Calculated properties

F-covered amorphous SiO<sub>2</sub> (4.1 F atoms/nm²), ligand transfer F* + AlCl3 → Cl* + AlFCl2, which hands Cl to a top Si atom (originally bonded to 3 O and 1 F), 1.45 nm² cell | r²SCAN+rVV10 (remark: one patch of a glass that a learned potential made; the surface is metastable, as it has a lower form) | d(Cl–Si) of the new bond in the product 2.01 Å